Simulation summary

Compound & Symmetry & Case & Method & Remark & Result \\
\hline
WMo₂SnS₈ & P6̄m2 & neutral point defect V_S (site 1 of 4), supercell size: 48 atoms & HSE06+D3(BJ) & - & calculated widest gap near the Fermi level 0.530 eV; calculated gap between filled and empty levels 0.530 eV \\
Ru4Ir4Co & I4/mmm & - & PBEsol & - & volume 13.3 Å³/atom \\
MgTiZn6 & P4/mmm & Ca substituting for Mg, 1 in 4 & r²SCAN+SOC & doubtful: it includes the strain energy of another functional's geometry & substitution energy 0.31 eV \\
Ti2Rh3 & - & (001) film, about 8 Å thick, with Ni for the outermost Rh & HSE06 & - & work function 5.09 eV \\